Computed values

- LaRh₂ZnSi (P4/nmm, #129), Va_Si⁰ center, 30-site supercell: r2SCAN+rVV10+SOC density of states within about 0.4 eV of the Fermi level 0.418 states/eV per atom
- MgPbS2 (R-3m), (11-20) surface, 7.8 Å film: DFT-LDA electron affinity 3.49 eV
- CaRuO4 (I41/amd), Ir substituting for Ru, 1 in 8: DFT (PBEsol) net spin moment of the cell 1 μB, largest spin moment on one atom 0.794 μB
- V₂WFe (Fm3̄m, #225): HSE06 hybrid DFT (remark: doubtful: it includes the strain energy of another functional's geometry) energy of formation 0.22 eV per atom